DFT-r2SCAN run on Al2 C3 V5 (space group R3̄m, no. 166) finished: electron-phonon resistivity at 300 K along the direction of highest conductivity = 16.69 micro-ohm cm
DFT-r2SCAN run on La3 Mg7 Tl4 (space group Immm, no. 71) finished: crystal density = 6.21 g/cm^3, decomposition energy ΔEd (compound minus competing phases) = 54 meV atom⁻¹, cohesive energy = 2.59 eV/atom, Fermi-level density of states = 0.42 per eV per atom
r2SCAN's bands fitted to HSE06's (with spin-orbit coupling) run on N3 Sc2 Y1 (space group P3̄m1, no. 164), temperature: 300, bands: hse06, doping: 19 finished: Eg used (HSE06+SOC, < 0 for band overlap) = 0.91 eV
DFT-r2SCAN run on S1 Se4 Zn5 (space group R3m, no. 160) finished: total magnetic moment per atom = 0.0 μB per atom